First-principles data

r²SCAN+rVV10 gives the (001) surface of WCoP (Pnma, orthorhombic) (10.0 Å thick) an E_vac − E_F of 4.4 eV.
LDA predicts that the (001) surface of NaCl-type ScSb (11.5 Å thick) has an E_vac − E_F of 4.5 eV.
PBEsol predicts that a (10-10) film of CuSn (thickness ~11 Å, Ti replacing the outermost Sn atoms) has an E_vac − E_F of 4.8 eV.
rev-vdW-DF2 predicts that a sheet of ScGe2SbSe5 (P3m1, trigonal) (2 layers thick) (remark: doubtful) has an E_vac − E_F of 6.4 eV.
PBE predicts that a sheet of NiPS3 (remark: not the ground state; doubtful) has an E_vac − E_F of 5.3 eV.
rev-vdW-DF2 predicts that the (11-20) surface of Re3N (P-6m2, hexagonal) (4.2 Å thick) has an E_vac − E_F of 4.8 eV.
PBEsol predicts that the (0001) surface of hexagonal BiNa3 (P63/mmc, hexagonal) (19.3 Å thick) has an E_vac − E_F of 2.9 eV.
PBEsol predicts that the (001) surface of γ-CuTi (17.8 Å thick) has an E_vac − E_F of 4.2 eV.
PBE gives the (100) surface of PdPtSi2 (Pmn21, orthorhombic) (7.1 Å thick) an E_vac − E_F of 4.7 eV.
PBE predicts that a sheet of FeS (P4/nmm, tetragonal) (3 layers thick) (remark: doubtful) has an E_vac − E_F of 4.8 eV.
rSCAN gives the (100) surface of ordered Hf0.5Ti0.5Si (Pmn21, orthorhombic) (3.7 Å thick) an E_vac − E_F of 4.3 eV.
PBEsol gives the (001) surface of W2V (Fmmm, orthorhombic) (6.5 Å thick) an E_vac − E_F of 5.0 eV.